First-principles data

4H-tin(IV) sulfide (space group P6₃mc, No. 186), two-dimensional crystal, 1 layer / SevenNet-0+D3(BJ) (machine-learned potential) / ΔH_f: -0.47 eV per atom
SSe₄Sn₈Te₃, two-dimensional crystal / PET-OMAD-S (machine-learned potential) / ΔH_f: -0.29 eV per atom
monoclinic In₆SSe₂Te₃ (space group Cm, No. 8) / r2SCAN (remark: doubtful: it includes the strain energy of another functional's geometry) / ΔH_f: -0.55 eV per atom
trigonal Ge₂SbScSe₅ (space group P3m1, No. 156), two-dimensional crystal, 1 layer / rev-vdW-DF2 / ΔH_f: -0.62 eV per atom
monoclinic BiSbTe₃ (space group P2/m, No. 10) / r²SCAN+D4 (remark: doubtful: it includes the strain energy of another functional's geometry) / ΔH_f: -0.20 eV per atom
Sn4Si3GeO16 (space group Imm2) / r²SCAN+rVV10 / ΔH_f: -2.21 eV per atom
cubic B₆Mg₃Ni₂₀ (space group Fm3̄m, No. 225) / RPBE (remark: doubtful: it includes the strain energy of another functional's geometry) / ΔH_f: -0.28 eV per atom
Ca2ZrTiO6 (space group Fm-3m) / PBEsol / ΔH_f: -3.22 eV per atom
PbCdTeSO6 (space group Pm) / PBEsol / ΔH_f: -1.20 eV per atom
monoclinic C₂Ge₈SiSn (space group Cm, No. 8) / PBEsol / ΔH_f: 0.34 eV per atom
trigonal Br₄N₄Nb₃Ta (space group P3m1, No. 156) / PBE+D3(BJ) / ΔH_f: -0.56 eV per atom
PbFCl (space group P63/mmc) / SevenNet-l3i5 (machine-learned potential) / ΔH_f: -1.77 eV per atom [expt.: PbFCl (P4/nmm): formation enthalpy -1.847 eV/atom (298 K)]
cubic Cs₃KNa₄Se₄ (space group P4̄3m, No. 215) / PBEsol+D3 / ΔH_f: -1.08 eV per atom
Sb2Se3, sheet / LDA / ΔH_f: -0.18 eV per atom
monoclinic ordered CdTe₀.₅Se₀.₅ (space group Cm, No. 8) / r2SCAN / ΔH_f: -0.64 eV per atom
tetragonal Al₄CuRh (space group I422, No. 97) / LDA / ΔH_f: -0.45 eV per atom